cleavage of bromine from surface-bound SiBr2I2, with SiBrI2 and Br both staying adsorbed, on Mo3Si(110) terminated by silicon | harmonic transition-state theory on RPBE//rev-vdW-DF2 (remark: no saddle, and the path may rise further) | log10 of the forward rate constant in s⁻¹ (200 °C) 10.6 | log10 of the forward rate constant in s⁻¹ (300 °C) 11.0 | log10 of the forward rate constant in s⁻¹ (400 °C) 11.2 | log10 of the backward rate constant in s⁻¹ (300 °C, per site at unit coverages) 5.7 | log10 of the reaction probability per collision from the gas (300 °C) -0.6
SiMe3(NMe2) adsorbed on AlN(0001), with NH2 on three in four of the top Al atoms and NH3 on the rest, non-dissociative adsorption, θ = 1.00 nm⁻² | ωB97M-V//r2SCAN+rVV10 (remark: not checked against measurements; the slab has an unscreened polarization field) | adsorption energy (negative if bound) -0.68 eV
bare tungsten(110), reaction Mo(C6H6)2 → C12H11Mo* + H* (by C-H scission) at a full inhibitor layer of acetylacetone (enol) (bound by Hacac → C5H7O2* + ½ H2; 2.7 per nm²), A = 1.48 nm², P = 10 Pa | transition-state theory on r2SCAN+rVV10 (remark: not checked against measurements; from a constrained structure, not a true saddle; the top may be a constrained point on the way into the layer; with estimated vibrations) | log10 of the prefactor of the reaction from the adsorbed state in s⁻¹ (250 °C) 11.0 | log10 of the rate constant of the reaction from the adsorbed state in s⁻¹ (250 °C) -18.3
a 4-atom Co cluster on bare NiAl(110), lowest flat-lying form | r2SCAN+rVV10 | shortest Co-Co distance within the cluster 2.37 Å | shortest distance to a surface Ni atom 2.34 Å | net Bader charge on the cluster -1.33 e | net Hirshfeld spin moment on the cluster 8.2 μB | adhesion energy against the free cluster frozen in this shape (positive if bound) 8.57 eV
antipolar orthorhombic Pbca HfO2 with an erbium cation fraction of 12.5% and a compensating oxygen-vacancy concentration of 3.12% of O sites, fully relaxed, single Hf28Er4O62 SQS | DFT (r2SCAN) (remark: not checked against measurements) | energy relative to the polar Pca21 phase -3.3 meV per formula unit
amorphous-phase HfSiO4, reaction Hf-O + NH3 → Hf-NH2 + H-O of one molecule with one Hf-O bond, one site selected for a low-lying transition state and product, d(Hf–O) = 1.97 Å, ∠Hf–O–Hf = 107°, attacked Hf with 6 O neighbors, leaving O with 2 Hf | r2SCAN+rVV10 (remark: this method missed its lab check on reaction energies; a learned potential made the glass; other bonds change too; the search is unsure in glasses with a metal; the attacked bond doesn't fully break) | reaction energy (from the free gas and the empty glass, negative if favourable) -1.11 eV
N_O in amorphous In-Ga-Zn-O (In:Ga:Zn = 2:2:1), on a host O site, original nearest neighbours Ga (1.82 Å), Ga (1.86 Å) and Zn (1.95 Å) | HSE06 (relaxed in HSE06) (remark: a learned potential made the glass; not checked against measurements, and a related check on crystals missed; the RPA puts such levels lower in energy; one site in one model) | transition level below conduction band (+1/-1) 0.57 eV
otherwise H-covered 4H-SiC(000-1), reaction SiH2(g) + CH3* → CH2(SiH3)* (insertion in a surface bond) at a surface C atom, neighbouring C site occupied by H, cell area 0.98 nm² | HSE06-D3(BJ)//r2SCAN+rVV10 (remark: not checked against measurements; a structure isn't fully relaxed) | adsorption energy before reaction (negative if bound) -0.60 eV | reaction energy (from the separated reactants to the product) -2.48 eV
α-cristobalite SiO2(101) surface with 4.9 single silanols/nm², etch step (*O)2SnF2 + HCl(g) → (*O)SnClF2 + *OH (HCl breaking the Sn-O back bond; once the site has reacted with 1 HF; Sn in place of the reacting Si atom; the site also has a dative bond to *OH), in-plane cell area of 1.63 nm² | HSE06-D3(BJ)//r2SCAN+rVV10 (remark: not checked against measurements) | reaction energy (from the separated reactants to the product, at the best site found) -1.14 eV
β-Si3N4, B_Si–C_N complex, charge +1, spin 1/2, on the N site with 3 Si at a mean 1.73 Å, about C1 symmetry, nucleus: C with 1 N at 1.54 Å and 2 Si at 1.88 Å, part of the defect and with the most spin | r2SCAN on HSE06 geometries (remark: in a test radical the isotropic part was over 25% off the all-electron value) | isotropic ¹³C hyperfine coupling a 199 MHz | axial ¹³C hyperfine coupling b (A∥ = a + 2b) 73.2 MHz
bare Mo(110), surface Mo atom (bonded to 10 Mo, and to F of the adsorbate; 0.1 Å above the adsorbate-free surface's top heavy atom; one of 3 alike) beside intact adsorbed SiF4, coverage 0.89 per nm² | PBEsol ΔSCF on r2SCAN+rVV10 geometries (remark: its lab check passed, but had no case like this; at best metastable, as a reacted form is lower) | core-level Mo 3d5/2 binding energy (from the Fermi level, calibrated to one measured line) 227.90 eV | core-level Mo 3d5/2 binding-energy shift (relative to the substrate's own line) 0.00 eV
(-201) twin boundary of monoclinic HfO2 | DFT (r2SCAN) | shortest Hf-Hf distance 3.16 Å | shortest Hf-O distance 2.01 Å | shortest O-O distance 2.45 Å
CoMo2B2 [Immm], r2SCAN-optimized geometry with lattice parameters a < b < c | LAK | ballistic conductance per area (across the (001) plane) 0.589 ×10¹⁵ S/m² | ballistic conductance per area (across the (100) plane) 0.739 ×10¹⁵ S/m² | ballistic conductance per area (across the (010) plane) 0.843 ×10¹⁵ S/m² | ballistic conductance per area (across the (110) plane) 0.765 ×10¹⁵ S/m² | ballistic conductance per area (across the (101) plane) 0.721 ×10¹⁵ S/m² | ballistic conductance per area (across the (011) plane) 0.780 ×10¹⁵ S/m²
the third intermediate in the aqueous cleavage of the Y-O bond of Y(OH)2(H2O)-OSi(OH)3 (a cluster model of a silicate of Y) by HF2⁻, 3 further explicit waters, etchant at 1 mol/L, a path on which the metal first binds the new group; at this point: with the bond whole and a new group other than water on the metal | B3LYP-D4/C-PCM | Y-O distance (bond to the leaving group) 2.440 Å
elementary step Mo(NH)Cl4* → MoCl4* + NH* on the Mo/N termination of β-Mo2N(001) | r2SCAN+rVV10//rev-vdW-DF2 (remark: the same calculation in rev-vdW-DF2 missed its lab check) | activation barrier from the adsorbed reactant 1.09 eV
helium–cadmium neutral-atom pair in isolation, lowest-energy state found, with respect to the isolated atoms | scalar-relativistic LDA (remark: not checked against measurements) | interaction energy (1.3 Å apart) 6.329 eV | interaction energy (1.4 Å apart) 4.400 eV | interaction energy (1.5 Å apart) 3.115 eV | interaction energy (1.6 Å apart) 2.238 eV | interaction energy (1.8 Å apart) 1.191 eV | interaction energy (2 Å apart) 0.643 eV